MnAg3Se4(100) surface (space group I-42m), 8.8 Å thick film / r2SCAN+rVV10 (remark: doubtful: it includes the strain energy of another functional's geometry) / surface energy γ 0.40 J/m²
Cs2NaTiF6(110) surface (space group Fm-3m), 12.3 Å thick film / r2SCAN (remark: doubtful: the reference from which the result counts may be unsound) / surface energy γ 0.22 J/m²
Sc4RhPd2Ag(10-10) surface (space group R-3m), 4.0 Å thick film / PBEsol / surface energy γ 1.53 J/m²
CaAgGe2 (space group P21/m), (010) surface, 8.5 Å film / HISS (remark: doubtful: it includes the strain energy of another functional's geometry) / surface energy γ 0.79 J/m²
CaScSe2(11-20) surface (space group R-3m), 5.9 Å thick film / HSE06 (remark: doubtful: it includes the strain energy of another functional's geometry) / surface energy γ 0.82 J/m²
In2PSb(010) surface (space group P21/m), 5.5 Å thick film / WC (remark: doubtful: it includes the strain energy of another functional's geometry) / surface energy γ 0.50 J/m²
FePd5 (space group Cmmm), (010) surface, 11.4 Å film / PET-OMat-S (machine-learned potential) / surface energy γ 1.47 J/m²
La3BiSe2(10-10) surface (space group P-3m1), 15.2 Å thick film / LDA (remark: doubtful: it includes the strain energy of another functional's geometry) / surface energy γ 1.10 J/m²
W3Si4(100) surface (space group I4/mmm), 6.3 Å thick film / PET-MAD-S 1.6 (machine-learned potential) / surface energy γ 3.03 J/m²
ScRuNiSi2 (space group I-4m2), (100) surface, 7.7 Å film / r2SCAN / surface energy γ 2.24 J/m²
Zr2Ga(10-10) surface (space group P63/mmc), 16.7 Å thick film / LDA (remark: doubtful: it includes the strain energy of another functional's geometry) / surface energy γ 2.20 J/m²
Nb3V(110) surface (space group Fm-3m), 9.1 Å thick film / LDA (remark: doubtful: it includes the strain energy of another functional's geometry) / surface energy γ 2.39 J/m²